Simulation summary

Calculations on tin-119 Mössbauer spectra of Ag2 S1 Se3 Sn1 Sr1 (P1) with r2SCAN+rVV10 yield an isomer shift at Sn nuclei (CaSnO<sub>3</sub> or SnO<sub>2</sub> standard) of 1.55 mm/s, a quadrupole splitting ΔE<sub>Q</sub> of Sn of 0.13 mm/s, a principal EFG component V<sub>zz</sub> at the Sn site of -1.45 ×10²¹ V/m² and an EFG asymmetry parameter η at the Sn site of 0.85. With DFT (r2SCAN), we obtain for Ca2 Ga1 Zn3 (Fmmm) a formation energy of -0.38 eV/atom.